[PBEsol] SnAlS2F (space group P4/mmm, No. 123): cell volume per atom = 17 Å^3/atom
[SevenNet-l3i5 (machine-learned potential)] HfZr3O8 (space group C2/m): cell volume per atom = 13 Å^3/atom